DFT results

Within r²SCAN+rVV10, rhombohedral Al₄CoRh₂Ir(101̄0) (space group R3̄m) (6.0 Å thick layer) (remark: doubtful: it includes the strain energy of another functional's geometry) is found to have a surface energy per unit area of 2.67 J/m2.
The (110) surface of Ag3Cu2 (space group P4mm) (8.1 Å film) was studied in DFT-LDA (remark: doubtful: it includes the strain energy of another functional's geometry), where its surface energy per unit area equals 1.43 J/m2.